{"formula": "KLiBeF₄", "sg": "P6₃", "xc": "r2SCAN", "highest polar longitudinal optical phonon frequency [1/cm]": 905}
{"formula": "AgInO(SeO₄)", "sg": "C2/c", "xc": "HSE06", "high-frequency dielectric constant ε∞": 3.44, "refr. index": 1.85, "linear birefringence": 0.074, "normal-incidence reflectivity from ε∞": 0.090, "electronic part of the polarisability (αel) [Å³ per formula unit]": 12.1}
{"formula": "Zr₅Sn₃P", "sg": "P6₃/mcm", "xc": "r2SCAN", "one-dimensional rms displacement of Zr atoms at 0 K [Å]": 0.036, "one-dimensional rms displacement of Sn atoms at 0 K [Å]": 0.035, "one-dimensional rms displacement of P atoms at 0 K [Å]": 0.046}
{"formula": "Ni3Sn-type LaAl3", "sg": "P63/mmc", "xc": "r2SCAN", "one-dimensional rms displacement of La atoms at 298 K [Å]": 0.076, "one-dimensional rms displacement of Al atoms at 298 K [Å]": 0.090}
{"formula": "Mg₂P₂Se₆", "sg": "R-3", "xc": "r²SCAN+rVV10", "one-dimensional rms displacement of Mg atoms at 0 K [Å]": 0.062, "one-dimensional rms displacement of P atoms at 0 K [Å]": 0.046, "one-dimensional rms displacement of Se atoms at 0 K [Å]": 0.045}
{"formula": "VSe", "sg": "P63/mmc", "xc": "r2SCAN", "a-axis thermal pressure coefficient at 300 K [MPa/K]": 2.6, "temperature derivative of thermal pressure in the b direction at 300 K [MPa/K]": 2.6, "c-axis thermal pressure coefficient at 300 K [MPa/K]": 3.1}
{"formula": "potassium hypophosphite", "sg": "C2/c", "xc": "r2SCAN", "static dielectric constant ε0": 4.4}
{"formula": "CuInZrTeSe2", "sg": "Cmcm", "xc": "r²SCAN+rVV10", "remark": "has imaginary modes; without LO-TO splitting", "ω_max(Γ) [1/cm]": 223}
{"formula": "MgRuSbO6", "sg": "P42nm", "case": "at 300 K", "xc": "r2SCAN", "median mean free path of heat-carrying phonons [nm]": 100, "median group speed of heat-conducting phonon modes [km/s]": 3.9, "median heat-carrier lifetime [ps]": 23}
{"formula": "CaHfGeO₅", "sg": "C2/c", "case": "conduction electrons", "xc": "r²SCAN + SOC", "thermopower at 900 K for a doping level of 1e+18 cm⁻³ [μV/K]": -537, "thermopower at 900 K for a doping level of 1e+19 cm⁻³ [μV/K]": -341, "thermopower at 900 K for a doping level of 1e+20 cm⁻³ [μV/K]": -159}
{"formula": "Ge₃Si₂O(PO₄)₆", "sg": "P-31c", "xc": "r2SCAN", "mean onsite force constant of the germanium atoms [N/m]": 459, "mean onsite force constant of the silicon atoms [N/m]": 785, "mean onsite force constant of the phosphorus atoms [N/m]": 1054, "mean onsite force constant of the oxygen atoms [N/m]": 408}
{"formula": "Ga₂Si₂O₇", "sg": "C2/m", "xc": "r2SCAN", "remark": "has imaginary modes", "min. phonon freq. (imag. as negative) [1/cm]": -81, "phonon cutoff frequency [1/cm]": 1302, "frequency of the highest longitudinal optical (LO) mode at the Γ point [1/cm]": 1302}